Computed values

fluorite CaF2, Na_Ca–Y_Ca complex, in the q = 0 charge state by r²SCAN (remark: such values missed their lab check, which had only other elements) → initial-state F 1s binding-energy shift from the perfect crystal (mean over 2 atoms 1.4 Å from the defect's centre) 0.23 eV, initial-state F 1s binding-energy shift from the perfect crystal (mean over 4 atoms 3.0 Å from the defect's centre, the lower in value of 2 sorts there) -0.46 eV, initial-state F 1s binding-energy shift from the perfect crystal (mean over 4 atoms 3.0 Å from the defect's centre, the higher in value of 2 sorts there) 0.53 eV, initial-state F 1s binding-energy shift from the perfect crystal (mean over 2 atoms 4.1 Å from the defect's centre, the lower in value of 2 sorts there) -0.52 eV, initial-state F 1s binding-energy shift from the perfect crystal (mean over 2 atoms 4.1 Å from the defect's centre, the higher in value of 2 sorts there) 0.55 eV